Calculated properties

1. monoclinic Ho2W2C3(001) surface [C2/m, monoclinic]: r2SCAN meta-GGA specific surface energy 2.1 J m-2
2. monoclinic Sb3O4F(100) surface [P2/c, monoclinic]: r2SCAN meta-GGA specific surface energy 0.2 J m-2
3. tetragonal AgCuCdSiTe4(001) surface [I-4, tetragonal]: r2SCAN meta-GGA (remark: may be polar) specific surface energy 0.5 J m-2
4. rhombohedral Na2ZnIn3(10-11) surface [R-3m, rhombohedral]: r2SCAN meta-GGA specific surface energy 0.4 J m-2
5. příbramite (CuSbSe2), (015) face: r2SCAN+rVV10 specific surface energy 0.4 J m-2
6. monoclinic Ba2MnO3(100) surface [C2/c, monoclinic]: r2SCAN+U specific surface energy 0.7 J m-2
7. tetragonal HfZrSb(111) surface [P4/nmm, tetragonal]: r2SCAN meta-GGA specific surface energy 1.3 J m-2
8. TlAs3O8 [P-3], (0001) surface: r2SCAN meta-GGA specific surface energy 0.2 J m-2